Compound & Case & Functional & Remark & Result \\
\hline
Si(001)-2×1 surface without adsorbates & band of the antisymmetric Si-H stretch of SiH3 bonded to Sn (one mode per cell) at the reacting site after the step SiH4(g) → SiH3* + H* (at the two atoms of one dimer (bare Si and bare Sn)), cell area 2.4 nm² & r²SCAN+rVV10 & the product may have lower forms & average interatomic distance in the bonds that stretch 1.482 angstrom; longitudinal interatomic force constant (Cartesian IFC) of the bond 17.0 eV/Å² \\
amorphous SiO2 with a surface OH density of 4.1 nm⁻² & band of the Si-O stretch of O bonded to Hf and Si (one mode per cell) at the reacting site before the step O-H* + O-Hf(NEtMe)3* → (O)2Hf(NEtMe)2* + HNEtMe (earlier: Hf(NEtMe)4 binds at O-H and loses NEtMe as HNEtMe), cell area 1.5 nm² & rev-vdW-DF2 & one small patch, and a learned potential made the glass & average interatomic distance in the bonds that stretch 1.626 angstrom \\
β-Si3N4(0001) with surface densities of 6.0 nm⁻² for NH2 and 6.0 nm⁻² for NH & band of the N-H stretch of hydrogen-bonded NH2 bonded to Hf and Si (one mode per cell) at the reacting site after the step N-H* + Hf(OMe)4 → N-Hf(OMe)3* + MeOH, cell area 1.5 nm² & GGA-PBEsol & the product may have lower forms & average interatomic distance in the bonds that stretch 1.041 angstrom \\
hydroxylated monoclinic HfO2(-111) slab carrying 2.3 bridging and 2.3 terminal OH groups per square nanometer & band of the antisymmetric C-H stretch of CH3 bonded to Si (6 modes per cell) at the reacting site after the step O-H* + SiMe3(NMe2) → O-SiMe3* + HNMe2, cell area 1.3 nm² & GGA-PBEsol & the product may have lower forms & average interatomic distance in the bonds that stretch 1.105 angstrom \\